## CdMnTe<sub>2</sub> (Pmmm), strained +3.6% in shear between [010] and [100]
DFT (PBEsol) results
net magnetization: 0.00 Bohr magnetons per atom

## Mn<sub>3</sub>CuZn<sub>4</sub> (Im-3m), biaxially strained by -3% in the (111) plane, cell otherwise fixed
DFT (PBE) results
net magnetization: 0.00 Bohr magnetons per atom

## Cr9Ga2Bi (Pmmm)
DFT (PBE) results
net magnetization: 0.00 Bohr magnetons per atom

## Nb<sub>2</sub>WVO<sub>8</sub> (Cmm2), biaxially strained by -4.5% in the (001) plane, cell otherwise fixed
r2SCAN meta-GGA results
net magnetization: 0.24 Bohr magnetons per atom

## MnFePtPd (P4mm), in the MnFePtNi lattice
DFT (PBE) results
net magnetization: 0.00 Bohr magnetons per atom

## Rb3Mn2FeF9 (P63/mmc)
r2SCAN meta-GGA results
net magnetization: 0.00 Bohr magnetons per atom

## MgMnZnN<sub>3</sub> (Cc), -2.4% biaxial strain parallel to (100)
DFT (PBE) results
net magnetization: 0.32 Bohr magnetons per atom

## Ti<sub>5</sub>Ni<sub>15</sub>B (P4/mmm)
DFT (PBE) results
net magnetization: 0.03 Bohr magnetons per atom

## Rb<sub>2</sub>LiFe<sub>3</sub>F<sub>12</sub> (C2/m)
PBE+U results
net magnetization: 0.28 Bohr magnetons per atom

## MoReTe4 (P-6m2), at 3 GPa
r2SCAN+rVV10 results
remark: doubtful
net magnetization: 0.17 Bohr magnetons per atom

## Ni (Fm-3m)
DFT (PBE) results
net magnetization: 0.67 Bohr magnetons per atom
measured: saturation moment per atom = 0.6 μB (fcc)

## Mn<sub>2</sub>Fe<sub>3</sub>Pt<sub>4</sub>Ni<sub>3</sub> (Amm2)
rSCAN results
net magnetization: 1.76 Bohr magnetons per atom

## Gd<sub>2</sub>LaRu<sub>8</sub>C<sub>6</sub> (Fmmm)
PBE+U results
net magnetization: 0.84 Bohr magnetons per atom

## Fe<sub>6</sub>WO<sub>12</sub> (P1)
PBE+U results
net magnetization: 0.00 Bohr magnetons per atom

## EuPt<sub>2</sub>NiGe<sub>2</sub> (P6<sub>3</sub>/mmc)
PBE+U results
net magnetization: 1.19 Bohr magnetons per atom

## GdAg<sub>3</sub>Si<sub>2</sub> (P6/mmm)
DFT-LDA results
net magnetization: 1.20 Bohr magnetons per atom

## FeI<sub>2</sub> (iron diiodide), 2D sheet
HSE06 hybrid DFT results
net magnetization: 1.33 Bohr magnetons per atom

## CdCl2-type cobaltous chloride (R-3m), uniaxial strain ε = -0.8% along [11-20]
rVV10 results
net magnetization: 1.00 Bohr magnetons per atom

## Mo<sub>4</sub>GaSe<sub>8</sub> (F-43m), biaxially strained by +1.6% in the (001) plane, cell otherwise fixed
DFT (PBEsol) results
remark: doubtful: the smearing may have much effect on the result
net magnetization: 0.07 Bohr magnetons per atom

## CoAg2Cu (P2/m), +1.6% biaxial strain in the (010) plane, other dimensions held
optB88-vdW results
net magnetization: 0.36 Bohr magnetons per atom

## Bi<sub>2</sub>RuFeO<sub>6</sub> (C2/m), P = 1.5 GPa
DFT-LDA results
net magnetization: 0.44 Bohr magnetons per atom

## Ta4Co6RuCu (Cm)
r2SCAN meta-GGA results
net magnetization: 0.75 Bohr magnetons per atom

## RbV<sub>3</sub>NbO<sub>9</sub> (Pmn2<sub>1</sub>)
r2SCAN meta-GGA results
net magnetization: 0.21 Bohr magnetons per atom

## Ru<sub>3</sub>Ir<sub>2</sub>Co (P-3m1), uniaxial strain ε = -0.75% along [0001]
PW91 results
net magnetization: 0.22 Bohr magnetons per atom

## Fe<sub>3</sub>CoPd<sub>3</sub> (I4mm)
DFT (PBEsol) results
net magnetization: 1.56 Bohr magnetons per atom

## KV<sub>4</sub>Mn<sub>3</sub>O<sub>12</sub> (P1)
r2SCAN meta-GGA results
net magnetization: 0.90 Bohr magnetons per atom

## VTiGe<sub>2</sub> (Pmmn), in the HfTiGe<sub>2</sub> lattice
r2SCAN meta-GGA results
remark: doubtful
net magnetization: 0.20 Bohr magnetons per atom

## ZrCr4N5 (I4/mmm)
DFT (PBE) results
net magnetization: 1.05 Bohr magnetons per atom

## BiVS<sub>4</sub> (P2/m), uniaxial strain ε = +0.75% along [010]
DFT-LDA results
net magnetization: 0.00 Bohr magnetons per atom

## Bi<sub>2</sub>FeAlO<sub>6</sub> (P4/mmm), P = 12 GPa
DFT (PBE) results
remark: doubtful
net magnetization: 0.24 Bohr magnetons per atom

## MnFe<sub>2</sub>Ga (I4/mmm)
WC results
net magnetization: 0.00 Bohr magnetons per atom

## MnFeAs2O6 (Cm)
LAK results
net magnetization: 0.88 Bohr magnetons per atom